| formula | case | functional | remark | result |
|---|---|---|---|---|
| methyl-functionalized amorphous SiO$_{2}$ (model of SiOCH) with 2.8 Si-CH$_{3}$/nm² and 1.4 OH/nm² | reaction Mo(PhEt)2 → Mo(PhEt)* + PhEt (Mo(PhEt)2 = bis(ethylbenzene)molybdenum), 1.45 nm² supercell, gas pressure 10 Pa | transition-state theory on optB88-vdW//r²SCAN+rVV10 | not checked against measurements; one patch of a glass that a learned potential made; the slab may have a lower form | Arrhenius activation energy of the gaseous product's desorption step, 250 °C 0.72 eV; lg(k$_{des}$/s⁻¹) for gaseous product desorption, T = 250 °C 10.9 |
| amorphous HfO$_{2}$ surface with an OH density of 6.7 nm⁻² | reaction O-H* + LaCp3 → O-La(C5H5)2* + CpH (LaCp3 = tris(cyclopentadienyl)lanthanum), 1.19 nm² supercell, gas pressure 10 Pa | transition-state theory on ωB97M-V//r²SCAN+rVV10 | not checked against measurements; one patch of a glass that a learned potential made | Arrhenius activation energy of the gaseous product's desorption step, 250 °C 0.44 eV; lg(k$_{des}$/s⁻¹) for gaseous product desorption, T = 250 °C 12.1 |
| bare TiN(100) | reaction [C4H9S]* + GaMe3 → Me* + [C4H9S]GaMe2 (GaMe3 = trimethylgallium) at a full inhibitor layer of butanethiol (bound by BuSH → C4H9S* + ½ H2; 5.6 per nm²), less one molecule per cell,, 1.78 nm² cell, gas at 10 Pa | transition-state theory on rev-vdW-DF2//r²SCAN+rVV10 | not checked against measurements; in the adsorbed product the ligand only bridges to the surface; the reference layer relaxed to a lower form; the separated products may be too high; with estimated vibrations | Arrhenius activation energy of the gaseous product's desorption step, 250 °C 1.17 eV; lg(k$_{des}$/s⁻¹) for gaseous product desorption, T = 250 °C 9.2 |
| bare Cu(111) | reaction [C6H6N]* + Hf(MeCp)2Me2 → Me* + [C6H6N]Hf(MeCp)2Me (Hf(MeCp)2Me2 = dimethylbis(methylcyclopentadienyl)hafnium) at a full inhibitor layer of aniline (bound by aniline → C6H6N* + ½ H2; 5.4 per nm²), less one molecule per cell,, 1.48 nm² cell, gas at 10 Pa | transition-state theory on r²SCAN+rVV10 | not checked against measurements; a surface atom is drawn up, over an unknown barrier; with estimated vibrations | Arrhenius activation energy of the gaseous product's desorption step, 250 °C 1.10 eV; lg(A/s⁻¹), desorption of the gaseous product, T = 250 °C 19.0; lg(k$_{des}$/s⁻¹) for gaseous product desorption, T = 250 °C 8.4 |
| a-Si$_{3}$N$_{4}$ with 4.3 NH$_{2}$/nm² and 4.3 NH/nm² | reaction N-H* + Si(NCO)4 → N-Si(NCO)3* + HNCO, 1.16 nm² supercell, gas pressure 10 Pa | transition-state theory on optB88-vdW//r²SCAN+rVV10 | not checked against measurements; its edge-sharing tetrahedra may be unusually reactive; one patch of a glass that a learned potential made; the slab has a lower form | Arrhenius activation energy of the gaseous product's desorption step, 250 °C 0.51 eV; lg(k$_{des}$/s⁻¹) for gaseous product desorption, T = 250 °C 11.4 |
| wurtzite CoO(0001) with 5.7 bridging OH per nm² (a model of cobalt's native oxide) | reaction [C4H9O3P]H* + HfCl4 → [C4H9O3P]HfCl3* + HCl at a full inhibitor layer of butylphosphonic acid (bound by BuPO3H2 → PC4H10O3* + H*; 2.8 per nm²), 1.40 nm² cell, gas at 10 Pa | transition-state theory on rev-vdW-DF2//r²SCAN+rVV10 | not checked against measurements; a chelated product may be lower; the rate leaves out the wait in a deeper state, so may be far too fast; this method nearly closes the oxide's gap; with estimated vibrations | Arrhenius activation energy of the gaseous product's desorption step, 250 °C 0.38 eV; lg(k$_{des}$/s⁻¹) for gaseous product desorption, T = 250 °C 12.2 |